compound, symmetry, case, functional, remark, κ_L at 200 K [W m⁻¹ K⁻¹], κ_L at 400 K [W m⁻¹ K⁻¹], κ_L at 600 K [W m⁻¹ K⁻¹]
4H-SiC, P63mc, "V on Si's site, 4H polytype, quasi-cubic (k) Si site, charge +1, no free-carrier scattering, 1e20 defects/cm³, averaged over directions", r2SCAN + T-matrix and Boltzmann transport, this method missed its lab check on dopants that give free carriers; the defect's scattering is probably a little low, 450, 175, 114